compound & system & functional & remark & result \\
\hline
subsurface Si interstitial in RuAl(110) (Al/Ru termination) & 1.3 Si/nm², most stable site at a depth of 2.15–4.3 Å & rev-vdW-DF2 & this method missed its lab check on pure metals; metastable, as a structure with a displaced host atom lies over 1 eV lower & absorption energy (Si taken from solid Si, negative if exothermic) 3.81 eV; energy referenced to silicon adsorbed on the surface 4.92 eV \\
interstitial Cl atom beneath the Rh(111) surface & 1.8 Cl/nm², most stable site at a depth of 2.15–4.3 Å & r²SCAN+rVV10 on rescaled rev-vdW-DF2 geometries & the same calculation in rev-vdW-DF2 missed its lab check on pure metals; the slab may have a lower magnetic state; metastable, as a structure with a displaced host atom lies over 1 eV lower & Cl absorption energy relative to gas-phase HCl − ½ H$_{2}$ (negative = exothermic) 6.28 eV; energy referenced to chlorine adsorbed on the surface 7.76 eV \\
interstitial P atom beneath the Mo(110) surface & 1.8 × 10¹⁴ P atoms/cm², most stable position down to a depth of 2.15 Å & RPBE on rescaled rev-vdW-DF2 geometries & the same calculation in rev-vdW-DF2 missed its lab check on pure metals; metastable, as a structure with a displaced host atom lies over 1 eV lower & formation energy of absorbed P from gas-phase PH$_{3}$ with 3/2 H$_{2}$(g) as by-product (negative means exothermic) 4.27 eV; energy referenced to phosphorus adsorbed on the surface 6.32 eV \\
subsurface interstitial B under the Ir(100) surface & 1.7 B atoms/nm², most stable site 2.15 to 4.3 Å deep & RPBE on rescaled rev-vdW-DF2 geometries & the same calculation in rev-vdW-DF2 missed its lab check on pure metals; the real surface reconstructs, unlike this one & formation energy of absorbed B from gas-phase BH$_{3}$ with 3/2 H$_{2}$(g) as by-product (negative means exothermic) -0.28 eV; energy referenced to boron adsorbed on the surface 1.94 eV \\
subsurface S interstitial in Ti$_{5}$Si$_{3}$(0001) (Si/Ti termination) & 2.1 × 10¹⁴ S atoms/cm², most stable position down to a depth of 2.15 Å & RPBE on rescaled rev-vdW-DF2 geometries & the same calculation in rev-vdW-DF2 missed its lab check on pure metals & ΔE$_{abs}$ of S vs. gas-phase H$_{2}$S − H$_{2}$ (negative = exothermic) -2.19 eV; energy referenced to sulfur adsorbed on the surface 0.49 eV \\
interstitial C atom beneath the W(100) surface & 1.2 × 10¹⁴ C atoms/cm², most stable position down to a depth of 2.15 Å & rev-vdW-DF2 & this method missed its lab check on pure metals & E$_{abs}$ (C reference: CH$_{4}$(g) − 2 H$_{2}$(g), exothermic if < 0) 1.72 eV; energy referenced to carbon adsorbed on the surface 2.03 eV \\
atomic phosphorus incorporated interstitially just below the Si-terminated (10$\bar{1}$2) facet of TaSi$_{2}$ & 1.0 × 10¹⁴ P atoms/cm², most stable position down to a depth of 2.15 Å & r²SCAN+rVV10 on rescaled rev-vdW-DF2 geometries & the same calculation in rev-vdW-DF2 missed its lab check on pure metals; a host atom moved far off its site; metastable, as a structure with a displaced host atom lies over 1 eV lower & formation energy of absorbed P from gas-phase PH$_{3}$ with 3/2 H$_{2}$(g) as by-product (negative means exothermic) 2.88 eV; energy referenced to phosphorus adsorbed on the surface 4.28 eV \\
interstitial P atom beneath the Pt(111) surface & 2.1 P/nm², most stable site at a depth of 2.15–4.3 Å & RPBE on rescaled rev-vdW-DF2 geometries & the same calculation in rev-vdW-DF2 missed its lab check on pure metals; a whole plane shifted sideways, so it may depend on the slab's size & formation energy of absorbed P from gas-phase PH$_{3}$ with 3/2 H$_{2}$(g) as by-product (negative means exothermic) 0.26 eV; energy referenced to phosphorus adsorbed on the surface 2.23 eV \\
Si-terminated C49-TiSi$_{2}$(021) slab with H in a subsurface interstitial position & axes a < c < b, 1.2 H atoms/nm², most stable site up to 2.37 Å deep & r²SCAN+rVV10 on rescaled rev-vdW-DF2 geometries & the same calculation in rev-vdW-DF2 missed its lab check on pure metals; the real surface would probably be partly covered by its own adatoms & reaction energy ΔE for 1/2 H$_{2}$(g) → absorbed H (ΔE < 0 exothermic) 0.56 eV; energy referenced to hydrogen adsorbed on the surface 0.99 eV \\
atomic oxygen incorporated interstitially just below the Si-terminated (021) facet of ZrSi$_{2}$ & c < a < b setting, O coverage 1.6 nm⁻², lowest-energy site at depth ≤ 2.58 Å & rev-vdW-DF2 & this method missed its lab check on pure metals & ΔE$_{abs}$ of O vs. gas-phase H$_{2}$O − H$_{2}$ (negative = exothermic) 0.30 eV; energy referenced to oxygen adsorbed on the surface 1.84 eV \\
subsurface interstitial B under the Al/Rh-terminated RhAl(110) surface & 1.3 B atoms/nm², most stable site 2.15 to 4.3 Å deep & rev-vdW-DF2 & this method missed its lab check on pure metals & formation energy of absorbed B from gas-phase BH$_{3}$ with 3/2 H$_{2}$(g) as by-product (negative means exothermic) 2.11 eV; energy referenced to boron adsorbed on the surface 2.51 eV \\
interstitial H in the subsurface region of the Mo/Si-terminated tetragonal MoSi$_{2}$(110) surface & 1.9 × 10¹⁴ H atoms/cm², most stable position down to a depth of 2.15 Å & RPBE on rescaled rev-vdW-DF2 geometries & the same calculation in rev-vdW-DF2 missed its lab check on pure metals & reaction energy ΔE for 1/2 H$_{2}$(g) → absorbed H (ΔE < 0 exothermic) 0.98 eV; energy referenced to hydrogen adsorbed on the surface 1.11 eV \\
interstitial H atom beneath the Al(111) surface & 2.0 H/nm², most stable site at a depth of 2.15–4.3 Å & r²SCAN+rVV10 on rescaled rev-vdW-DF2 geometries & - & reaction energy ΔE for 1/2 H$_{2}$(g) → absorbed H (ΔE < 0 exothermic) 0.64 eV \\
atomic sulfur incorporated interstitially just below the Si-terminated (011) facet of IrSi & lattice setting b < a < c, 1.3 × 10¹⁴ S atoms/cm², most stable site at depth ≤ 2.15 Å & RPBE on rescaled rev-vdW-DF2 geometries & the same calculation in rev-vdW-DF2 missed its lab check on pure metals; metastable, as a structure with a displaced host atom lies over 1 eV lower & ΔE$_{abs}$ of S vs. gas-phase H$_{2}$S − H$_{2}$ (negative = exothermic) 3.08 eV; energy referenced to sulfur adsorbed on the surface 3.80 eV \\
subsurface interstitial B under the Si/Ti-terminated TiSi(210) surface & axes b < c < a, 1.0 B atoms/nm², most stable site 2.15 to 4.3 Å deep & RPBE on rescaled rev-vdW-DF2 geometries & the same calculation in rev-vdW-DF2 missed its lab check on pure metals & formation energy of absorbed B from gas-phase BH$_{3}$ with 3/2 H$_{2}$(g) as by-product (negative means exothermic) 0.20 eV; energy referenced to boron adsorbed on the surface -0.51 eV \\
atomic phosphorus incorporated interstitially just below the Al-terminated (110) facet of Al$_{3}$Ti & 1.4 × 10¹⁴ P atoms/cm², most stable position down to a depth of 2.15 Å & rev-vdW-DF2 & this method missed its lab check on pure metals; a host atom moved far off its site; metastable, as a structure with a displaced host atom lies over 1 eV lower & formation energy of absorbed P from gas-phase PH$_{3}$ with 3/2 H$_{2}$(g) as by-product (negative means exothermic) 0.65 eV; energy referenced to phosphorus adsorbed on the surface 1.70 eV \\
atomic carbon incorporated interstitially just below the Al-terminated (110) facet of Al$_{3}$Ta & 1.4 × 10¹⁴ C atoms/cm², most stable position down to a depth of 2.15 Å & BEEF-vdW on rescaled rev-vdW-DF2 geometries & the same calculation in rev-vdW-DF2 missed its lab check on pure metals & E$_{abs}$ (C reference: CH$_{4}$(g) − 2 H$_{2}$(g), exothermic if < 0) 2.16 eV; energy referenced to carbon adsorbed on the surface -0.60 eV \\
atomic nitrogen incorporated interstitially just below the Si-terminated (011) facet of PtSi & with b < a < c, N loading of 1.3 atoms/nm², energetically preferred site 2.37 to 4.73 Å deep & r²SCAN+rVV10 on rescaled rev-vdW-DF2 geometries & the same calculation in rev-vdW-DF2 missed its lab check on pure metals & formation energy of absorbed N from gas-phase NH$_{3}$ with 3/2 H$_{2}$(g) as by-product (negative means exothermic) 2.55 eV \\
interstitial H atom beneath the Cu(100) surface & 1.7 H/nm², most stable site at a depth of 2.15–4.3 Å & RPBE on rescaled rev-vdW-DF2 geometries & - & reaction energy ΔE for 1/2 H$_{2}$(g) → absorbed H (ΔE < 0 exothermic) 0.54 eV \\
interstitial S atom beneath the Ti(0001) surface & 1.9 × 10¹⁴ S atoms/cm², most stable position down to a depth of 2.15 Å & BEEF-vdW on rescaled rev-vdW-DF2 geometries & the same calculation in rev-vdW-DF2 missed its lab check on pure metals; magnetic, but relaxed without spin & ΔE$_{abs}$ of S vs. gas-phase H$_{2}$S − H$_{2}$ (negative = exothermic) -1.74 eV; energy referenced to sulfur adsorbed on the surface 1.58 eV \\